CrIn2F6 (P-1, No. 2) by r2SCAN+U => shear modulus 23.8 GPa, Young's modulus 61.8 GPa, Poisson ratio 0.30, density 5.22 g/cm³, hydrostatic bulk modulus 45.8 GPa, universal anisotropy index 1.2